Simulation summary

DFT (LDA) predicts that a (010)-oriented Al4GaAs2Sb3 surface (Cm, no. 8) (6.3 Å thick film) (remark: doubtful: it includes the strain energy of another functional's geometry) has a specific surface energy of 0.81 J/m². r2SCAN+SOC predicts that a (110)-oriented Cu5YLa4 surface (P4/mmm, no. 123) (7.5 Å thick film) (remark: doubtful: the cells may differ in a second way, such as a distortion that only some of them made, so their differences needn't come from the stated change) has a work function Φ of 2.93 eV. DFT (LDA) predicts that a neutral Pd monovacancy (V_Pd) (12-fold site) in Pd8YCaB2 (P-31m, no. 162) (simulation box of 36 atoms) has a DOS near EF (about ±0.4 eV) of 0.311 states/eV per atom. DFT-HSE06 gives a neutral Zn monovacancy (V_Zn) in Zn2Ag10Ba (P-1, no. 2) (simulation box of 26 atoms) a DOS near EF (about ±0.4 eV) of 0.289 states/eV per atom. DFT-PBEsol predicts that Zr3HfS8 (P2/m, no. 10) has a hole conductivity effective mass (directional harmonic mean) of 0.750 m_e. SG4 predicts that a Ga-for-Cu substitution (Ga_Cu) in wurtz-stannite ZnCu2SiS4 (1 out of 8) (remark: doubtful: it includes the strain energy of another functional's geometry) has a ΔE_sub of 1.42 eV. DFT-r2SCAN gives a neutral Co monovacancy (V_Co) in Co2RhHf3 (P4/mmm, no. 123) (24-atom simulation cell, with respect to the elemental phases) an E_form of 1.92 eV. PET-OMat-S (machine-learned potential) predicts that In substituting for Ge (site 5 of 5) in Sn5Ge5Si6 (P3m1) (1 in 15) has a ΔE_sub of 0.35 eV. DFT-PBEsol predicts that the (001) surface of Ir2O2F3 (C2/c) (13.6 Å film) has a DOS near EF (about ±0.2 eV) of 0.642 states/eV per atom. DFT-HSE06 gives a neutral Pt vacancy (next to 4 Pt and 8 Zn) in Pt3AuZn2 (P4/mmm) (24-atom cell, from the pure elements) (remark: doubtful: it includes the strain energy of another functional's geometry) an E_form of 1.33 eV. DFT-PBEsol predicts that Pb substituting for Al in Cu7Al (Fm-3m) (1 in 4) has a DOS near EF (about ±0.4 eV) of 0.290 states/eV per atom. MS-B86bl gives an Ag-for-Rh substitution (Ag_Rh) in PtRhY (C2/m, no. 12) (1 out of 12) a DOS near EF (about ±0.4 eV) of 0.739 states/eV per atom. DFT-PBEsol gives a neutral Cu monovacancy (V_Cu) in CuCo4Nb (F-43m, no. 216) (simulation box of 24 atoms) a DOS near EF (about ±0.4 eV) of 1.293 states/eV per atom, a spin polarisation near the Fermi level of -44.93 % and a maximum spin magnetic moment on a single atom of 0.843 μ_B. DFT-HSE06 gives a neutral Zn monovacancy (V_Zn) (site 1 of 2) in Zn2HgCd2S5 (Cm, no. 8) (30-atom simulation cell, with respect to the elemental phases) (remark: doubtful: it includes the strain energy of another functional's geometry) an E_form of 5.34 eV. DFT-r2SCAN gives a (101)-oriented Rh2BaGe2 surface (I4/mmm, no. 139) (3.9 Å thick film) (remark: doubtful) a DOS near EF (about ±0.2 eV) of 0.576 states/eV per atom. DFT (LDA) gives an Ir-for-Co substitution (Ir_Co) in Al5CoNb (P4/mmm, no. 123) (1 out of 4) (remark: doubtful: it includes the strain energy of another functional's geometry) a ΔE_sub of -0.50 eV. DFT-PBEsol predicts that AgRb5As2 (R-3m, no. 166) has a bulk modulus of 17 GPa. DFT-r2SCAN gives a neutral Ca monovacancy (V_Ca) in CaB2S4 (Cc, no. 9) (simulation box of 42 atoms) an average nearest-neighbor outward relaxation at the defect site of 0.057 Å and a maximum host-atom displacement of 0.721 Å. DFT-PBEsol predicts that a (100)-oriented ZnCo2Sc2 surface (Immm, no. 71) (7.9 Å thick film) has a work function Φ of 3.97 eV. DFT-PBEsol predicts that a neutral Cu monovacancy (V_Cu) in CuYSe2 (P21/c, no. 14) (simulation box of 32 atoms) has a calculated largest energy gap near the Fermi level of 0.921 eV and a calculated occupied-unoccupied gap of 0.000 eV. DFT-PBEsol predicts that a neutral Ti vacancy in TiTaCo2Al4 (Pmm2) (32-atom cell) has a DOS near EF (about ±0.4 eV) of 0.618 states/eV per atom. LAK predicts that Rb4SSe (R-3m, no. 166) has an electron effective mass of 0.34 m_e. MS-B86bl predicts that neutral Se on the S site (Se_S) (site 2 of 5) in a sheet of SnHf2S5Se (simulation box of 27 atoms) (remark: doubtful) has an EA of 5.24 eV. HSE12s gives a (100)-oriented W5Ta surface (C2/m, no. 12) (9.5 Å thick film) a DOS near EF (about ±0.2 eV) of 0.593 states/eV per atom. DFT-r2SCAN predicts that a (11-20)-oriented ZrScP2 surface (R-3m, no. 166) (9.2 Å thick film) has a specific surface energy of 1.63 J/m². DFT-r2SCAN predicts that Ga4NiCoBa2 (P-1, no. 2) has a density of 6.391 g/cm3, an average nearest-neighbor distance ⟨dNN⟩ of 2.633 Å, an a of 6.369 Å, a b lattice parameter of 8.164 Å, a lattice parameter c of 8.174 Å and a mean bond length at the Ni site for 6-fold coordination of 2.477 Å. DFT-HSE06 gives a (110)-oriented Ni2Fe2Mn surface (P4/mmm, no. 123) (3.5 Å thick film) (remark: doubtful: it includes the strain energy of another functional's geometry) a specific surface energy of 1.70 J/m². DFT-r2SCAN predicts that HfTiNi2 (P21/m) has a formation energy from the elements of -0.45 eV/atom. DFT (LDA) gives a (110)-oriented ZnYMgCa surface (P4mm, no. 99) (10.1 Å thick film) a DOS near EF (about ±0.2 eV) of 0.883 states/eV per atom. DFT-r2SCAN gives a (010)-oriented Al2Ga2InP5 surface (Cm, no. 8) (7.8 Å thick film) a specific surface energy of 0.89 J/m². SCAN+rVV10 predicts that TiHfSe2Te2 (P3m1, no. 156) has a DOS near EF (about ±0.4 eV) of 0.369 states/eV per atom. DFT-PBEsol gives a (100)-oriented PdCs2H4 surface (P42/mnm, no. 136) (15.3 Å thick film) an EA of 1.40 eV.